Simulation summary

We ran GGA-PBEsol on a Co-for-Rh substitution (Co_Rh) in RhCu2 (space group P-3m1) (1 out of 9) and found that its energy of substitution is 0.14 eV.